First-principles data

We ran LAK ΔSCF on r2SCAN geometries on a Ga atom (with a share of the trapped electrons; neighbours O at 1.88, 1.91 and 2.00 Å; nearest metal Zn at 2.38 Å; 1.34 Å from the defect) at an O vacancy with one H 4.0 Å away (charge -1; as H on metal; the missing O was bonded to 2 Ga and 2 Zn; the metals nearest to the vacant site are Ga at 1.3 Å, Zn at 1.8 Å, Zn at 2.1 Å, Zn at 3.2 Å and Zn at 3.4 Å) in amorphous oxide of Ga and Zn in the atomic ratio 1:1 (remark: not checked against measurements; a learned potential made the glass; metals trap two of the electrons; without the cell's charged background, about 0.2 eV higher per unit of positive charge) and found that its core-level Ga 2p binding-energy shift (relative to its element's mean in the defect-free film) is -1.00 eV.
We ran LAK ΔSCF on r2SCAN geometries on a Ga atom (neighbours O at 1.82, 1.89 and 1.93 Å; H at 1.56 Å; nearest metal Ga at 2.88 Å; 1.56 Å from the defect) at an O vacancy with one H 3.0 Å away (charge +1; as H on metal; the missing O was bonded to 2 In and 2 Ga; the metals nearest to the vacant site are In at 2.2 Å, Ga at 2.4 Å, Ga at 2.4 Å, In at 2.8 Å and Ga at 3.4 Å) in amorphous In-Ga oxide (In:Ga = 1:1) (remark: not checked against measurements; a learned potential made the glass; without the cell's charged background, about 0.2 eV higher per unit of positive charge) and found that its core-level Ga 2p binding-energy shift (relative to its element's mean in the defect-free film) is -0.16 eV.